Calculated properties

Sn4Si3C (P3m1)
functional: r2SCAN meta-GGA
mean atomic volume: 25 A^3/atom